r2SCAN run on Tl2Zn3F8 in C2/m finished: enthalpy of formation = -2.4 eV atom⁻¹
r2SCAN run on Cs2SrCaI6 in P21/c finished: atomic volume = 48 Å³/atom
r2SCAN+rVV10 run on trigonal yttrium ruthenium telluride Y2RuTe2 in P-3m1 (remark: the magnetic order is undecided) finished: maximum local magnetic moment = 1.82 Bohr magnetons, magnetisation μ0M = 0.00 T, absolute DOS spin polarization at EF = 0.00 %, energy gain of the FM state over the most stable alternative spin configuration = -1.1 meV per magnetic atom
LDA run on cubic thorium arsenide Th3As4 in I-43d finished: calculated density = 9.92 g/cc, energy relative to competing phases = -102 meV per atom
r2SCAN run on orthorhombic cesium platinum gallium sulfide Cs6PtGa4S10 in Immm finished: magnetic moment = 0.0 Bohr magnetons per atom
r2SCAN run on ThPd2Ge2 in I4/mmm finished: calculated density = 10.35 g/cc, energy relative to competing phases = -49 meV per atom, cohesive energy of the solid = 5.22 eV atom⁻¹, N(EF) = 0.42 per eV per atom
r2SCAN run on tetragonal Ti-V-Ru-Cd compound Ti2V3Ru2Cd3 in P4/mmm finished: incompressibility = 122 GPa
r2SCAN+rVV10 run on trigonal Ca2SeS in P3m1, (01-16) face (remark: may be polar) finished: γ_surf = 0.8 J/m2